r2SCAN+rVV10 gives the reaction N-H* + MoO2Br2 → N-MoO2Br* + HBr at a full inhibitor layer of acetic acid (bound by AcOH + NH2* → C2H3O2* + NH3; 4.3 per nm²) on amorphous Si3N4 with surface densities of 4.3 NH2 and 4.3 NH per nm² (lateral cell area: 1.16 nm²) (remark: one patch of a glass that a learned potential made; the slab has a lower form) a Bader charge on the reacting N atom in the transition state of -1.94 e, a Bader charge on the reacting H atom in the transition state of 0.33 e, a Bader charge on the reacting Mo atom in the transition state of 2.44 e and a Bader charge on the reacting Br atom in the transition state of -0.40 e.